Simulation summary

Crystal	Space group	System	Theory	Remark	Substitution energy [eV]
TaMoS2Se2	P3m1	As replacing S (AsS) (next to 3 Ta), 1 in 8	SevenNet-l3i5 (machine-learned potential)	doubtful: it includes the strain energy of another functional's geometry	1.4
MnCoAlSi	F-43m	Bi replacing Si (BiSi), 1 in 8	MACE-MPA-0 (machine-learned potential)	-	4.1
Sn5GeSi10	P2	Ga replacing Sn (GaSn) (site 2 of 4), 1 in 10	SCAN	doubtful: it includes the strain energy of another functional's geometry	-0.1
GaAl3N4	P-43m	Pb replacing Al (PbAl), 1 in 12	PBEsol+D3	doubtful: it includes the strain energy of another functional's geometry	6.1
alpha-tin monoxide	-	Al replacing Sn (AlSn), under -0.75% of biaxial strain in the (001) plane, 1 in 16	PBE+D3(BJ)	-	-1.2
Ge3Si	P-4m2	Ga replacing Si (GaSi), 1 in 8	DFT (PBE)	doubtful	0.0
In5P2As3	Cm	C replacing P (CP) (site 2 of 2), 1 in 6	DFT (PBE)	doubtful: it includes the strain energy of another functional's geometry	3.5
W4MoSi10	Fmmm	Ti replacing W (TiW) (site 1 of 2), 1 in 12	DFT (r2SCAN)	doubtful: it includes the strain energy of another functional's geometry	-0.2
AgGaNBr	R3m	Ge substituting for Ga, 1 in 7	DFT (PBEsol)	-	1.3
ScIn3O6	R3	La substituting for In (site 1 of 3), 1 in 9	MACE-MPA-0 (machine-learned potential)	-	-4.2
Ga5BP6	P3m1	Si replacing P (SiP) (site 3 of 6), 1 in 18	DFT (PBEsol)	-	1.6
Al2PAs	R3m	S replacing As (SAs), under +1.5% of biaxial strain in the (0001) plane ({111} on the underlying cubic axes), 1 in 7	r2SCAN+D3(BJ)	doubtful: it includes the strain energy of another functional's geometry	0.1
ZnCdTe2	P-4m2	Bi substituting for Zn, 1 in 8	PET-OMAD-S (machine-learned potential)	-	1.4
RbMnSb	P4/nmm	Mg substituting for Mn, under -1.5% of biaxial strain in the (001) plane (on the ordered crystal's own axes), 1 in 8	PET-OMat-S (machine-learned potential)	-	-1.3
Pt4TeS3Se4	P3m1	As replacing Se (AsSe) (site 2 of 2), 1 in 12	DFT (PBE)	doubtful: it includes the strain energy of another functional's geometry	0.4
ε-Ag3Sn	-	Cd replacing Ag (CdAg) (site 2 of 2), 1 in 24	DFT (r2SCAN)	doubtful: it includes the strain energy of another functional's geometry	0.1
WAl4	P1	Cd replacing Al (CdAl) (site 7 of 7), 1 in 24	vdW-DF-cx	doubtful: it includes the strain energy of another functional's geometry	1.0
Cu3Sn	P6_3/mmc	Zn replacing Sn (ZnSn), 1 in 6	PW91	doubtful: it includes the strain energy of another functional's geometry	-0.1
CuGa2SiN4	P-6m2	Al replacing Si (AlSi), 1 in 4	MACE-MPA-0 (machine-learned potential)	-	-0.5
SiGe	P-6m2	N substituting for Ge, under +0.8% of biaxial strain in the (0001) plane, 1 in 18	DFT (LDA)	doubtful: it includes the strain energy of another functional's geometry	1.5
hcp silver	P6_3/mmc	B at a substitutional site (BAg), 1 in 36	PET-OMAD-S (machine-learned potential)	-	3.0
zinc-blende CdS	F-43m	Br substituting for S, 1 in 16	DFT (PBE)	doubtful	0.5
C54 RuAl2	-	Cd replacing Al (CdAl), 1 in 16	DFT (r2SCAN)	-	2.5
Bi2Se	I4_1/amd	C replacing Se (CSe), 1 in 8	DFT (PBEsol)	-	4.0